Calculated properties

Q: What does r²SCAN on r²SCAN+rVV10 geometries give for a surface Al atom (bonded to 6 Al, and to N of the adsorbate; 0.7 Å above the adsorbate-free surface's top heavy atom) beside the adsorbed product of the step SiH3(NiPr2) → SiH3* + NiPr2* on clean Al(111) (coverage 0.91 per nm²) (remark: the product may have lower forms)?
A: The net Bader charge of the aluminum atom in the ground state is 1.00 e and the q_Bader(Al) with the core hole (hole charge included) is -0.02 e.

Q: What does r²SCAN give for oxygen-site carbon in corundum (Al2O3) (charge +4, atom: Al with 5 O at 1.73 to 2.26 Å and 1 C at 2.16 Å, 2.1 Å from the defect) (remark: metastable, as the same atoms form a lower defect)?
A: The net Bader charge on Al in the ground state is 2.48 e and the defect-induced change in the Bader charge on aluminum is -0.03 e.

Q: What does r²SCAN give for vacancy-mediated aluminum diffusion in RhSi (Pnma, no. 62) (on Si's site, paired with a vacancy of Si, axes b < a < c)?
A: The net atomic charge of Al from Bader analysis, lowest-energy state is 2.08 e, the local magnetic moment on Al in the most stable configuration is 0 Bohr magnetons, the ground-state relaxation volume is -2.4 Å^3, the minimum Al-Rh distance in the ground state is 2.46 Å and the minimum Al-Si distance in the ground state is 2.67 Å.

Task: estimate the r²SCAN result for Sb on Al's site in rhombohedral LaAlO3 (R-3c) (charge +2, atom: Al with 6 O at 1.87 to 1.93 Å, 3.8 Å from the defect).
Answer: net Bader charge on Al in the ground state 2.52 e and defect-induced change in the Bader charge on aluminum 0.00 e

Q: What does r²SCAN give for aluminum hopping between interstitial positions in Mo3Si (Pm-3n, no. 223)?
A: The Bader charge on Al at the saddle point is 1.63 e, the μ(Al) at the transition state is 0 Bohr magnetons, the saddle-point relaxation volume is 22.1 Å^3, the shortest Al-Si interatomic distance at the saddle point is 2.15 Å and the shortest Al-Mo interatomic distance at the saddle point is 2.31 Å.

Task: estimate the r²SCAN result for aluminum-site silicon next to arsenic-site oxygen in zinc blende AlAs (charge 0, atom: Al with 1 O at 1.89 Å and 3 As at 2.46 to 2.52 Å, 1.9 Å from the defect).
Answer: net Bader charge on Al in the ground state 2.10 e and defect-induced change in the Bader charge on aluminum 0.11 e

Q: What does r²SCAN on r²SCAN+rVV10 geometries give for a surface Al atom (bonded to 3 N, and to F of the adsorbate; level with the adsorbate-free surface's top heavy atom; one of 2 alike) beside reacted XeF2 (split into Xe (on Al) and 2 × F (on Al)) on bare AlN(10-10) (coverage 1.08 per nm²) (remark: other products may be lower)?
A: The net Bader charge of the aluminum atom in the ground state is 2.44 e.

Q: What does r²SCAN give for gallium-site silicon next to gallium-site aluminum in wurtzite GaN (charge +1, atom: Al with 4 N at 1.88 to 1.95 Å, part of the defect)?
A: The net Bader charge on Al in the ground state is 2.41 e.

Task: estimate the r²SCAN on r²SCAN+rVV10 geometries result for an Al atom (bonded to 2 C and Cl, and to O of the surface) of intact adsorbed AlMe2Cl on β-Si3N4(0001) slab terminated by 6.0 OH and 6.0 NH per square nanometer of surface (coverage 0.67 per nm²) (remark: the surface is metastable, as it has a lower form; a bond of the surface opens).
Answer: net Bader charge of the aluminum atom in the ground state 2.34 e, q_Bader(Al) with the core hole (hole charge included) 2.50 e and ΔN_Bader of the adsorbate (core-hole state minus ground state, overestimates charge transfer) 0.15

Q: What does r²SCAN give for an added Al atom (bonded to 4 O at 1.78 to 1.82 Å; 3.1 Å into the orthorhombic Hf0.5Zr0.5O2 from the electrode's outer plane that the polarization points away from) at Al on Zr's site (3.1 Å into the orthorhombic Hf0.5Zr0.5O2 from the electrode's outer plane that the polarization points away from) in a stack of orthorhombic Hf0.5Zr0.5O2 slab between the (111) surfaces of two TiN electrodes, with a further 5.6 O atoms per square nanometre (remark: one small model of the interface; the oxide has a head-to-head domain wall)?
A: The ground-state net Bader charge on the aluminum atom is 2.57 e and the core-hole-induced increase in on-site electron occupation for bands within about 1 eV of EF is 0.05.

Q: What does r²SCAN on r²SCAN+rVV10 geometries give for an Al atom (in C4H10AlO; bonded to O and C, and to 2 O of the surface) of reacted AlMe2(OiPr) (split into C4H10AlO (on Cu and O) and CH3 (on O)) on pristine Cu2O (111) facet (coverage 0.81 per nm²) (remark: another termination may be more stable; the surface is metastable, as it has a lower form; includes a rearrangement of the slab; other products may be lower)?
A: The net Bader charge of the aluminum atom in the ground state is 2.41 e, the q_Bader(Al) with the core hole (hole charge included) is 2.74 e and the ΔN_Bader of the adsorbate (core-hole state minus ground state, overestimates charge transfer) is 0.24.